Computed values

r2SCAN run on tetragonal La2YSi2 (P4/mbm), (110) slab, terminated by half a plane of Y, with La beneath finished: surface energy = 1.14 J/m²
r²SCAN with HSE06 band edges run on chalcopyrite BeGeAs2, As-on-Ge antisite (AsGe), Δμ at the growth limit of lowest defect ΔH_f finished: formation energy with Fermi level in mid gap = 0.84 eV